## HfO2 (hafnia) (Pca21, orthorhombic), complex formed by Ti replacing Hf and an interstitial H atom, Q = -3, S = 1, ~C1
r2SCAN on HSE06 geometries results
remark: the electron may be partly the host's own
total spin population on the H atoms: 0.02 electrons
total spin population on the Hf atoms: 0.13 electrons
total spin population on the O atoms: 0.24 electrons
total spin population on the Ti atoms: 1.61 electrons

## α-cristobalite SiO2(101) surface with 2.4 OSi(CH3)3 and 2.4 OH groups per nm², O atom (in a molecule with no bond to the surface; bonded to H and S; donating an H bond to O) of intact adsorbed MeSO3H, at a coverage of 0.61/nm²
r2SCAN ΔSCF on r2SCAN+rVV10 geometries results
remark: not checked against measurements; one of several forms of this termination
core-level O 1s binding-energy shift (relative to O bonded to H and S in gaseous MeSO3H): -1.80 eV
initial-state part of the O 1s shift (relative to O bonded to H and S in gaseous MeSO3H): -0.63 eV
final-state (screening) part of the O 1s shift (relative to O bonded to H and S in gaseous MeSO3H): -1.17 eV

## alpha-aluminum oxide, complex formed by Ca replacing Al and Mg replacing Al, charge -1, spin 1/2, about C1 symmetry, nucleus: O with 2 Al at 1.85 to 1.92 Å, 1 Mg at 1.99 Å and 1 Ca at 2.12 Å, with the most spin
HSE06 results
spin-up minus spin-down p occupation in the atom's PAW sphere: 0.425 electrons